First-principles data

Task: estimate the HSE06 on r²SCAN geometries result for a Zn atom (bonded to 4 O; 3.42 Å from the defect) at an O vacancy holding one H (charge +1; as H on metal; the missing O was bonded to 2 Ga and 2 Zn; nearest metals Ga at 1.9 Å, Zn at 2.1 Å, Zn at 2.5 Å, Ga at 3.0 Å and Zn at 3.1 Å) in amorphous In-Ga-Zn oxide (In:Ga:Zn = 1:3:6) (remark: such values missed their lab check; a learned potential made the glass).
Answer: nuclear quadrupole coupling constant C_Q of ⁶⁷Zn 22.0 MHz

Q: What does r²SCAN+rVV10 give for CO adsorbed on bare RuAl(110) (coverage 1.00 per nm², intact)?
A: The net Bader charge of the adsorbate is -0.28 e and the work function shift upon adsorption is 0.30 eV.

Task: estimate the DFT-r2SCAN result for chlorine at the coincidence interface of rhodium (111) with silicon-terminated 3C-SiC(111) (1 solute per 0.75 nm², 4:3 surface unit cell match, twist angle 30°, SiC strain 0.7% and 0.7%) (remark: not checked against measurements; an idealized interface, with no sites tried inside the SiC; the conductor would break within itself first).
Answer: free-surface segregation energy of a solute from a substitutional site in bulk Rh to the Rh fracture surface (negative if bound) -4.98 eV

Task: estimate the HISS + one-dimensional multiphonon theory with HSE06 coupling result for hafnium replacing gallium in GaAs (gallium(III) arsenide) (N↑ − N↓ equivalent to 0 μB at q = +1 and 1 μB at q = 0) (remark: other routes probably dominate; such values missed their lab check badly, and real capture can be far faster).
Answer: electron capture cross-section σ$_n$ at 300 K via direct multiphonon emission, defect charge q = +1 before capture 2.7e-21 cm²

Q: What does HSE06 on r²SCAN geometries give for an In atom (bonded to 5 O; 3.77 Å from the defect) at an O vacancy holding one H (charge +1; as H on metal; the missing O was bonded to 4 In; nearest metals In at 2.2 Å, In at 2.3 Å, In at 2.4 Å, In at 2.5 Å and In at 3.7 Å) in amorphous indium gallium oxide with an atomic In:Ga ratio of 1:1 (remark: such values missed their lab check, which had only other elements; a learned potential made the glass)?
A: The quadrupole coupling constant C_Q of ¹¹⁵In is -172 MHz.

Q: What does RPBE//rev-vdW-DF2 give for the cleavage of adsorbed CCHCHC into CHCHC* and C* at the γ-TiAl(110) surface terminated by Al atoms (remark: not checked against measurements)?
A: The ΔE$_{rxn}$ (species adsorbed separately) is 0.65 eV.

Task: estimate the rev-vdW-DF2//r²SCAN+rVV10 result for the etch step (*N)2(*NH)Si(NH2) + HF(g) → (*N)2SiF(NH2)···*NH2 (HF adding across the Si-N back bond (to *NH)) on β-Si$_3$N$_4$(0001) with surface densities of 6.0 NH$_2$/nm² and 6.0 NH/nm² (1.50 nm² supercell) (remark: r2SCAN+rVV10 missed its lab check on barriers; a higher saddle may lie on the way; the saddle covers only part of the step).
Answer: intrinsic activation energy (relative to the adsorbed reactant) 1.32 eV, ΔE$_{TS}$ (relative to the separated reactants) 0.58 eV and reverse barrier 0.29 eV

Task: estimate the DD-PBE0 on HSE06 geometries result for nitrogen replacing oxygen in cubic yttria [Ia$\bar{3}$, #206] (charge 0, spin 1/2, about C1 symmetry, nucleus: Y with 5 O at 2.22 to 2.33 Å and 1 N at 2.42 Å, 2.42 Å from the atom with the most spin) (remark: the isotropic part lacks core polarization).
Answer: isotropic HFCC of ⁸⁹Y -28.6 MHz and A$_{dip}$(⁸⁹Y) (A∥ = A$_{iso}$ + 2A_dip) -7.67 MHz

Q: What does LAK on r²SCAN geometries give for a metal with a share of the trapped electrons at interstitial H (charge -1; with two electrons trapped on metals) in amorphous InGaZnO$_4$ generated with a cooling rate of 3 K/ps (remark: such values missed their lab check, which had only other elements; a learned potential made the glass; some sites may ionize in a larger cell; some sites aren't minima in HSE06; most sites include a lasting rearrangement of the glass; most sites are probably less stable than at charge +1)?
A: The mean absolute nuclear quadrupole coupling constant C_Q of indium-115 across the 6 sites with 5 bonded oxygen neighbours is 234 MHz.

Q: What does DFT-r2SCAN give for P6_3mc ZnO (+2% biaxially strained (0001) film, concerted polarization flip through the flat-layered hexagonal structure)?
A: The P$_s$ = ΔP/2 along the c axis is 76.2 μC/cm2.

Q: What does PBEsol on r²SCAN geometries give for migration of the cobalt interstitial in Zr (zirconium) [P6$_3$/mmc, #194] (remark: the same calculation in r2SCAN missed its lab check; a lower path may be missing)?
A: The energy of the highest transition state relative to the substitutional impurity is 0.00 eV.

Task: estimate the r²SCAN-D4//ωB97X-D3(BJ) result for the gas-phase dissociative electron attachment e⁻ + Rh(EtCp)(C2H4) → Rh(C2H4)⁻ + EtCp (remark: not checked against measurements).
Answer: thermochemical onset at 0 K 2.63 eV

Task: estimate the transition-state theory on HSE06-D3(BJ)//r²SCAN+rVV10 result for the reaction [C6H6N]* + Hf(NMe2)4 → NMe2* + [C6H6N]Hf(NMe2)3 (Hf(NMe2)4 = tetrakis(dimethylamido)hafnium) at a full inhibitor layer of aniline (bound by aniline + OH* → C6H6N* + H2O; 3.6 per nm²), less one molecule per cell, on wurtzite-type CoO(0001) surface with a bridging OH coverage of 5.7 nm⁻² (model of the native oxide of Co) (at a gas pressure of 10 Pa, in a 1.40 nm² simulation cell) (remark: not checked against measurements; a higher saddle may lie on the way; from a constrained structure, not a true saddle; in the adsorbed product the ligand only bridges to the surface; the products lie above the transition state; the top may be a constrained point on the way into the layer; with estimated vibrations).
Answer: log10 of the backward rate constant (s⁻¹) at 250 °C 8.8

Q: What does PBEsol on HSE06 geometries give for germanium replacing silicon neighboring a vacancy on the oxygen sublattice in α-quartz silicon dioxide (charge -1, spin 1/2, about C1 symmetry, nucleus: O with 1 Si at 1.57 Å and 1 Ge at 1.87 Å, 1.87 Å from the atom with the most spin) (remark: a lower, rearranged state exists)?
A: The isotropic part of the ¹⁷O hyperfine tensor is -144 MHz, the ¹⁷O anisotropic hfi parameter (A∥ − a)/2 is -13.2 MHz, the eQV_zz/h at the ¹⁷O nucleus is -4.85 MHz and the Voronoi atomic spin population ρ is 0.100 electrons.

Q: What does ωB97M-V/C-PCM//B3LYP-D4 give for the wet-etch step in which aqueous HF$_2$⁻ breaks the Ge-Si bond of Ge(OSiH$_3$)$_2$(SiH$_3$)-SiH$_3$ (cluster model for SiGe with native oxide on top) (1 M etchant, 3 more waters treated explicitly, associative channel) (remark: this method missed its lab check)?
A: The free energy of the pre-reaction complex with respect to the isolated reactants at 25 °C is 27.5 kJ mol⁻¹, the G(first intermediate, adduct) − G(separated reactants) at 25 °C is 33.3 kJ mol⁻¹, the relative Gibbs energy ΔG of INT2 (bond cleaved, incoming group bound to the central atom, 25 °C, separated reactants as zero) is 137.8 kJ mol⁻¹ and the Gibbs free energy of the product complex relative to the separated reactants at 25 °C is -32.1 kJ mol⁻¹.

Task: estimate the scalar-relativistic r²SCAN result for an isolated pair of neutral P and Xe atoms (lowest electronic state found, relative to the separate atoms) (remark: not checked against measurements).
Answer: interatomic potential energy U(r) at r = 0.6 Å 887.4 eV, interatomic potential energy U(r) at r = 0.7 Å 539.8 eV, interatomic potential energy U(r) at r = 0.8 Å 340.9 eV, interatomic potential energy U(r) at r = 0.9 Å 226.8 eV, interatomic potential energy U(r) at r = 1 Å 157.0 eV and interatomic potential energy U(r) at r = 1.1 Å 110.0 eV

Q: What does harmonic transition-state theory on RPBE//rev-vdW-DF2 give for the decomposition of adsorbed Rh(CH$_3$CH(CH$_2$)CH$_3$)F$_5$ to adsorbed RhF$_5$ and CH$_3$CH(CH$_2$)CH$_3$ species on the Al/Rh-terminated (110) surface of RhAl (remark: only an estimate, as no saddle converged; a reactant or product has no intact minimum)?
A: The log₁₀(k_−1/s⁻¹), reverse step, per site with θ = 1 for each reacting adsorbate, T = 300 °C is -7.2.

Q: What does HSE06 on r²SCAN geometries give for an In atom (bonded to 6 O; 3.45 Å from the defect) at interstitial H (charge -1; as H on metal; nearest metals Zn at 1.6 Å, In at 1.9 Å, In at 2.4 Å, In at 3.1 Å and In at 3.2 Å) in amorphous In-Ga-Zn oxide (In:Ga:Zn = 4:2:3) (remark: such values missed their lab check, which had only other elements; a learned potential made the glass; usually not the lowest form at this charge; includes a lasting rearrangement of the glass)?
A: The quadrupole coupling constant C_Q of ¹¹⁵In is -134 MHz.

Task: estimate the DFT-PBEsol result for interstitial nitrogen in an amorphous Al$_2$O$_3$ stack between TaN(001) electrodes, enriched by 4.8 O per nm² (in the outermost atomic layer of the electrode at interface 1, areal density 8.0×10¹³ cm⁻²) (remark: one site in one model; not checked against measurements).
Answer: formation energy at the metal gate Fermi level, chemical potential from N$_2$ molecules 1.01 eV

Q: What does r²SCAN+rVV10 give for (cyclopentadienyl)tris(dimethylamido)hafnium adsorbed on a full inhibitor layer of trimethylamine (bound by NMe3 → C3H8N* + ½ H2; 3.4 per nm²), less one molecule per cell, on bare tungsten(110) (surface cell area 1.48 nm²) (remark: not checked against measurements)?
A: The adsorption energy of the intact molecule, negative when bound is -1.08 eV.

Task: estimate the harmonic transition-state theory on RPBE//rev-vdW-DF2 result for NH$_3$_ad + Cl_ad → NH$_2$_ad + HCl_ad on TiSi(210) (Si-terminated, b < c < a) (remark: a lower minimum lies just before the saddle).
Answer: log₁₀(k$_1$/s⁻¹), forward step, per site with θ = 1 for each adsorbed reactant, T = 200 °C -3.8, log₁₀(k$_1$/s⁻¹), forward step, per site with θ = 1 for each adsorbed reactant, T = 300 °C -0.8 and log₁₀(k$_1$/s⁻¹), forward step, per site with θ = 1 for each adsorbed reactant, T = 400 °C 1.3

Q: What does DFT-r2SCAN give for an O atom (bonded to 3 In at 2.01 to 2.12 Å) in amorphous In-Ga-Zn oxide (In:Ga:Zn = 2:1:1) (defect-free, quenched sample 1) (remark: such values missed their lab check; a learned potential made the glass)?
A: The ¹⁷O quadrupole coupling constant (C_Q) is 5.00 MHz and the electric-field-gradient (EFG) asymmetry η is 0.47.

Task: estimate the rev-vdW-DF2 result for an ordered monolayer of the phosphonic acid C8H19O3P (R-PO(OH)2 → RPO3H* + ½ H2, R = octyl) on bare Ta(110) (remark: this kind of calculation missed its lab check).
Answer: SAM packing density with the lowest energy per adsorbate (3.72 vs 4.35 vs 5.21) 4.35 molecules/nm²

Q: What does DFT-PBEsol give for t-phase Hf$_{0.5}$Zr$_{0.5}$O$_2$ (space group P42/nmc) with 3.12 cation% Gd and 3.12 cation% Ta (fully relaxed Hf$_{15}$Zr$_{15}$GdTaO$_{64}$ supercell, one special quasi-random structure) (remark: not checked against measurements)?
A: The smallest of the three pseudocubic lattice parameters is 5.063 Å, the intermediate edge length of the pseudocubic cell is 5.067 Å and the longest pseudocubic lattice parameter is 5.183 Å.